First-principles data

When Cl-for-Si substitution at the (011) twin boundary of C54-TiSi₂ (areal solute density 0.88 atoms/nm², lattice parameters ordered a < b < c) is calculated with r2SCAN meta-GGA (remark: not checked against measurements), the E_seg at the most stable site vs. the same site type in bulk TiSi₂ (negative if bound) is -0.11 eV.